{"compound": "AgCuFeF6", "space_group": "No. 5", "method": "DFT (r2SCAN)", "volume [Å³ per atom]": 13.7}
{"compound": "MnSnF4", "space_group": "No. 109", "method": "PBE+U", "volume [Å³ per atom]": 16.6}
{"compound": "Hf(CN2)2", "space_group": "No. 15", "method": "DFT-PBE", "volume [Å³ per atom]": 17.1}
{"compound": "Tl2ReF6", "space_group": "No. 164", "method": "DFT (r2SCAN)", "volume [Å³ per atom]": 16.6}
{"compound": "LiCaCoF6", "space_group": "No. 15", "method": "r²SCAN+U", "volume [Å³ per atom]": 12.2}
{"compound": "Na4Al3Ti3O12Cl", "space_group": "No. 1", "method": "DFT (r2SCAN)", "volume [Å³ per atom]": 13.9}
{"compound": "HBr3", "space_group": "No. 2", "method": "r²SCAN+rVV10", "volume [Å³ per atom]": 26.5}
{"compound": "Mg4V5O9", "space_group": "No. 12", "method": "r²SCAN+U", "volume [Å³ per atom]": 9.8}
{"compound": "Cu2MnTe2", "space_group": "No. 166", "method": "r²SCAN+rVV10", "volume [Å³ per atom]": 23.2}
{"compound": "SrRh4As3", "space_group": "No. 123", "method": "DFT (r2SCAN)", "volume [Å³ per atom]": 18.1}
{"compound": "LaYIr4", "space_group": "No. 216", "method": "DFT (r2SCAN)", "volume [Å³ per atom]": 18.5}
{"compound": "V3Pd2H3", "space_group": "I4/mmm", "method": "DFT (r2SCAN)", "volume [Å³ per atom]": 9.5}